Calculations on a surface Hf atom (bonded to 6 O, and to N of the adsorbate; 1.8 Å below the adsorbate-free surface's top heavy atom) beside intact adsorbed SiH3(NEt2) on hydroxylated monoclinic HfO2(-111), with 2.3 terminal OH and 2.3 bridging OH per nm² (coverage 0.76 per nm²) with r²SCAN ΔSCF on r²SCAN+rVV10 geometries (remark: its lab check passed, but had no case like this; its calibration, in a metal, may not carry over; less sure for a transition metal in a compound) yield a Hf 4f7/2 core-level binding energy (CLBE, from the surface's pre-adsorption vacuum level, aligned to one measured peak) of 21.42 eV.